Computed values

Task: estimate the HSE06 on r2SCAN+rVV10 geometries result for antipolar o-ZrO2 (Pbca) with 9.38% Mn cation substitution compensated by 4.69% vacancies on the O sublattice (stress-free, one quasi-random Zr29Mn3O61 cell) (remark: not checked against measurements; a more distorted form of the stress-free polar phase is lower).
Answer: energy relative to the polar Pca21 phase -12.9 meV per formula unit